{"compound": "orthorhombic cadmium manganite", "space_group": "Fddd", "method": "PBE", "remark": "doubtful", "hole effective mass (harmonic mean over directions) [m_e]": 1.859}
{"compound": "YSc2In2N5", "space_group": "R3m", "system": "+2.4% biaxial strain in the (0001) plane, other dimensions held", "method": "LDA", "hole effective mass (harmonic mean over directions) [m_e]": 0.563, "⟨σ∥⟩ (tension positive) [GPa]": 10.80}
{"compound": "trigonal CdBeSSe", "space_group": "P3m1", "method": "PBE", "hole effective mass (harmonic mean over directions) [m_e]": 0.383}
{"compound": "hexagonal Sc₂YAlO₆", "space_group": "P6̄m2", "method": "PBEsol", "remark": "doubtful", "hole effective mass (harmonic mean over directions) [m_e]": 2.732}
{"compound": "trigonal GaAl₂N₃", "space_group": "P3m1", "system": "shear strain of +1.5% between the [112̄0] and [11̄00] directions", "method": "PBEsol+D3", "remark": "doubtful", "hole effective mass (harmonic mean over directions) [m_e]": 0.620}
{"compound": "monoclinic NaYC₂O₆", "space_group": "C2", "system": "-0.8% uniaxial deformation along [100]", "method": "PBE", "remark": "doubtful", "hole effective mass (harmonic mean over directions) [m_e]": 3.760}
{"compound": "ScGaAl6N8", "space_group": "C2/m", "system": "+0.75% biaxial strain in the (100) plane", "method": "PBEsol", "hole effective mass (harmonic mean over directions) [m_e]": 0.522, "strain energy per atom [meV per atom]": 1.284, "⟨σ∥⟩ (tension positive) [GPa]": 3.198}
{"compound": "rhombohedral AlGaO₃", "space_group": "R3c", "system": "uniaxially strained by +1% along [0001], zero transverse strain", "method": "PBEsol", "hole effective mass (harmonic mean over directions) [m_e]": 1.454, "strain energy per atom [meV per atom]": 0.962}
{"compound": "monoclinic YSc₄GaN₆", "space_group": "C2", "method": "revPBE", "hole effective mass (harmonic mean over directions) [m_e]": 0.399}
{"compound": "monoclinic sodium plumbite", "space_group": "C2/c", "system": "keeping the Ag₂PbO₂ lattice", "method": "vdW-DF2", "hole effective mass (harmonic mean over directions) [m_e]": 2.628}
{"compound": "monoclinic manganese phosphorus trisulfide", "space_group": "C2/m", "system": "-1.5% uniaxial deformation along [010]", "method": "rev-vdW-DF2", "remark": "doubtful", "hole effective mass (harmonic mean over directions) [m_e]": 1.014}
{"compound": "monoclinic Hf₂SiN₄", "space_group": "Pm", "method": "PBEsol", "remark": "doubtful", "hole effective mass (harmonic mean over directions) [m_e]": 1.915}